Computed values

## a-As–Sb–Se–S (38 at.% As, 9 at.% Sb, 45.6 at.% Se and 7.4 at.% S)
r2SCAN+D3 results
remark: a learned potential made the glass
ΔE_f: -0.052 eV/atom

## a-SiAlLaOx (Si:Al:La = 79:14:7)
r2SCAN results
remark: a learned potential made the glass
ΔE_f: -2.988 eV/atom

## a-SiAlOx (Si:Al = 78:22)
r2SCAN results
remark: a learned potential made the glass
ΔE_f: -2.925 eV/atom

## a-Si0.64Mg0.24Al0.12Ox
r2SCAN results
remark: a learned potential made the glass
ΔE_f: -2.935 eV/atom

## a-Si-Al-Ti-O-N (cation ratio Si:Al:Ti = 61:30:9, N/(N+O) = 0.07)
r2SCAN results
remark: a learned potential made the glass
ΔE_f: -2.821 eV/atom

## a-Ge–Sb–Se–S (30 at.% Ge, 13 at.% Sb, 44.5 at.% Se and 12.5 at.% S)
r2SCAN+D3 results
remark: a learned potential made the glass
ΔE_f: -0.175 eV/atom

## amorphous Ge22Ga12Si8Se38.3S19.7
r2SCAN+D3 results
remark: a learned potential made the glass
ΔE_f: -0.382 eV/atom

## a-SiTaOx (Si:Ta = 78:22)
r2SCAN results
remark: a learned potential made the glass
ΔE_f: -2.911 eV/atom

## a-Si0.43Y0.34Al0.23Ox
r2SCAN results
remark: a learned potential made the glass
ΔE_f: -3.275 eV/atom

## a-Si0.39La0.34Mg0.27Ox
r2SCAN results
remark: a learned potential made the glass
ΔE_f: -3.229 eV/atom

## amorphous Sb25Si11Ge8Te56
r2SCAN+D3 results
remark: a learned potential made the glass
ΔE_f: 0.019 eV/atom

## a-Ge–Sb–Te–Se (17 at.% Ge, 5 at.% Sb, 61.6 at.% Te and 16.4 at.% Se)
r2SCAN+D3 results
remark: a learned potential made the glass
ΔE_f: 0.013 eV/atom

## a-Ga–Ge–Te–S (14 at.% Ga, 40 at.% Ge, 23 at.% Te and 23 at.% S)
r2SCAN+D3 results
remark: a learned potential made the glass
ΔE_f: -0.145 eV/atom

## a-La0.59Al0.22Si0.19Ox
r2SCAN results
remark: a learned potential made the glass
ΔE_f: -3.450 eV/atom

## a-Si0.49Al0.39Mg0.12Ox
r2SCAN results
remark: a learned potential made the glass
ΔE_f: -2.978 eV/atom

## a-Si–As–Te–Se (17 at.% Si, 33 at.% As, 23.5 at.% Te and 26.5 at.% Se)
r2SCAN+D3 results
remark: a learned potential made the glass
ΔE_f: -0.063 eV/atom